ordered InSbSe0.5STe1.5, two-dimensional structure; PBE; average nearest-neighbor distance 2.777 Å; vertical distance between the top and bottom atoms 7.321 Å; a-axis length 4.082 Å; lattice parameter b 7.138 Å; average distance from the In site to its 6 nearest neighbors 2.915 Å
Co6GeSi5 (Pmm2), -2.25% uniaxial strain along [001], other dimensions held; PBEsol; average nearest-neighbor distance 2.310 Å; shortest bond length from Ge to its first coordination sphere 2.349 Å; longest Ge bond length in the first coordination shell 2.735 Å
orthorhombic ordered Sn0.25Si0.75O2 (Cmmm, no. 65), uniaxial ε_[001] = -2.4%, ε⊥ = 0; LDA; average nearest-neighbor distance 1.781 Å; shortest bond length from Sn to its first coordination sphere 1.955 Å; longest Sn bond length in the first coordination shell 1.998 Å
GeYSbSe4, two-dimensional structure, keeping the GeBiSbSe4 lattice; PBE; average nearest-neighbor distance 2.687 Å; vertical distance between the top and bottom atoms 10.23 Å; average distance from the Y site to its 6 nearest neighbors 2.897 Å
hexagonal NaPt3C (P6/mmm, no. 191), keeping the NaPt3B lattice; r2SCAN; average nearest-neighbor distance 2.258 Å; average distance from the C site to its 6 nearest neighbors 2.130 Å
trigonal ordered Sn0.375Si0.625 (P3m1, no. 156), keeping the Ge3Si5 lattice; PBE; average nearest-neighbor distance 2.367 Å; average distance from the Sn site to its 4 nearest neighbors 2.553 Å
tetragonal PdAgCu2 (P4/mmm, no. 123), (001) biaxial strain, ε∥ = +1.5%, ε⊥ = 0; PBEsol; average nearest-neighbor distance 2.650 Å; shortest bond length from Cu to its first coordination sphere 2.650 Å; longest Cu bond length in the first coordination shell 2.823 Å
orthorhombic Ge5Si (Imm2, no. 44), uniaxial ε_[100] = -3%, ε⊥ = 0; PBEsol; average nearest-neighbor distance 2.399 Å; shortest bond length from Si to its first coordination sphere 2.383 Å; longest Si bond length in the first coordination shell 2.394 Å
tetragonal CdBi2O6 (P4_2/mnm, no. 136), keeping the ZnBi2O6 lattice; PBE; average nearest-neighbor distance 2.113 Å; average distance from the Cd site to its 6 nearest neighbors 2.203 Å
tetragonal BaMg2Pb2 (P4/nmm, no. 129), (001) biaxial strain, ε∥ = +1.5%, ε⊥ = 0; PBEsol; average nearest-neighbor distance 3.095 Å; shortest bond length from Ba to its first coordination sphere 3.809 Å; longest Ba bond length in the first coordination shell 3.967 Å
trigonal VW3CN3 (P3m1, no. 156), +0.75% [11-20]/[1-100] shear strain; PBEsol; average nearest-neighbor distance 2.143 Å; shortest bond length from W to its first coordination sphere 2.143 Å; longest W bond length in the first coordination shell 2.192 Å
rhombohedral ordered Sn0.1Ge0.2Si0.7 (R3m, no. 160), (0001) biaxial strain, ε∥ = +2.25%, ε⊥ = 0; PBE; average nearest-neighbor distance 2.418 Å; shortest bond length from Ge to its first coordination sphere 2.447 Å; longest Ge bond length in the first coordination shell 2.695 Å
rhombohedral Ti3PtS8 (R-3m, no. 166), keeping the Sn3PtS8 lattice; PBE; average nearest-neighbor distance 2.471 Å; average distance from the Ti site to its 6 nearest neighbors 2.505 Å
orthorhombic CaCo2O4 (Pnma, no. 62), uniaxial ε_[100] = +1%, ε⊥ = 0; r2SCAN; average nearest-neighbor distance 1.974 Å; shortest bond length from Ca to its first coordination sphere 2.330 Å; longest Ca bond length in the first coordination shell 2.454 Å
hexagonal TaVN2 (P-6, no. 174), uniaxial ε_[0001] = +1.5%, ε⊥ = 0; PBE; average nearest-neighbor distance 2.051 Å; shortest bond length from N to its first coordination sphere 2.022 Å; longest N bond length in the first coordination shell 2.140 Å
tetragonal Ag6InSn (P4/mmm, no. 123), (100) biaxial strain, ε∥ = +2%, ε⊥ = 0; PBE; average nearest-neighbor distance 3.025 Å; shortest bond length from In to its first coordination sphere 3.022 Å; longest In bond length in the first coordination shell 3.052 Å
TaS2, sheet; PBE; average nearest-neighbor distance 2.484 Å; vertical distance between the top and bottom atoms 3.131 Å; a-axis length 3.340 Å; average distance from the S site to its 3 nearest neighbors 2.484 Å
monoclinic Ru3Ga4 (C2/m, no. 12), (100) biaxial strain, ε∥ = +1%, ε⊥ = 0; PBEsol; average nearest-neighbor distance 2.525 Å; shortest bond length from Ga to its first coordination sphere 2.533 Å; longest Ga bond length in the first coordination shell 2.907 Å
BaCaTi2O6 (P4/mmm), -2.4% biaxial strain in the (110) plane, other dimensions held; PBE; average nearest-neighbor distance 2.079 Å; shortest bond length from Ti to its first coordination sphere 1.868 Å; longest Ti bond length in the first coordination shell 1.982 Å
orthorhombic iron(III) antimonate (F222, no. 22), (100) biaxial strain, ε∥ = +2.4%, ε⊥ = 0; r2SCAN; average nearest-neighbor distance 1.991 Å; shortest bond length from Sb to its first coordination sphere 1.968 Å; longest Sb bond length in the first coordination shell 2.024 Å
RuCoCl6, sheet; PBEsol; average nearest-neighbor distance 2.243 Å; vertical distance between the top and bottom atoms 2.543 Å; a-axis length 5.854 Å; average distance from the Co site to its 6 nearest neighbors 2.231 Å
monoclinic ordered Sn0.625Si0.375 (Cm, no. 8), +1.5% [010]/[001] shear strain; r2SCAN; average nearest-neighbor distance 2.629 Å; shortest bond length from Si to its first coordination sphere 2.587 Å; longest Si bond length in the first coordination shell 2.668 Å
trigonal NbPt2Se6 (P-3m1, no. 164), +5.4% [1-100]/[0001] shear strain; rev-vdW-DF2; average nearest-neighbor distance 2.556 Å; shortest bond length from Pt to its first coordination sphere 2.509 Å; longest Pt bond length in the first coordination shell 2.523 Å
orthorhombic ordered AlSb0.75As0.25 (Amm2, no. 38), (001) biaxial strain, ε∥ = +1.6%, ε⊥ = 0; PBE; average nearest-neighbor distance 2.626 Å; shortest bond length from Al to its first coordination sphere 2.563 Å; longest Al bond length in the first coordination shell 2.738 Å
Mg2CdZn2O5 (R3m), +2% uniaxial strain along [11-20], other dimensions held; PBE; average nearest-neighbor distance 2.017 Å; shortest bond length from Cd to its first coordination sphere 2.184 Å; longest Cd bond length in the first coordination shell 2.248 Å
GdFeO3-type lanthanum titanium trioxide, (001) biaxial strain, ε∥ = +1.5%, ε⊥ = 0; PBEsol; average nearest-neighbor distance 2.109 Å; shortest bond length from O to its first coordination sphere 2.018 Å; longest O bond length in the first coordination shell 2.022 Å
germanium monotelluride, two-dimensional structure; PBEsol; average nearest-neighbor distance 2.700 Å; vertical distance between the top and bottom atoms 3.042 Å; a-axis length 4.174 Å; lattice parameter b 4.238 Å; average distance from the Te site to its 3 nearest neighbors 2.811 Å
In2SbF, two-dimensional structure; PBEsol; average nearest-neighbor distance 2.464 Å; vertical distance between the top and bottom atoms 3.421 Å; a-axis length 4.579 Å; average distance from the F site to its 4 nearest neighbors 2.553 Å
monoclinic ordered Sn0.5Ge0.5S2 (P2/m, no. 10), +2.25% [010]/[001] shear strain; PBE+D3(BJ); average nearest-neighbor distance 2.453 Å; shortest bond length from Sn to its first coordination sphere 2.540 Å; longest Sn bond length in the first coordination shell 2.571 Å
HgZnCl4, sheet; PBEsol; average nearest-neighbor distance 2.492 Å; vertical distance between the top and bottom atoms 2.871 Å; a-axis length 3.685 Å; lattice parameter b 6.491 Å; average distance from the Cl site to its 3 nearest neighbors 2.567 Å
trigonal Co2PtSi6 (P-3m1, no. 164), keeping the Co2NiSi6 lattice; PBEsol; average nearest-neighbor distance 2.229 Å; average distance from the Pt site to its 8 nearest neighbors 2.411 Å
cubic Mg2Cd (Fm-3m, no. 225); PBEsol (remark: doubtful); average nearest-neighbor distance 2.888 Å; average distance from the Cd site to its 8 nearest neighbors 2.888 Å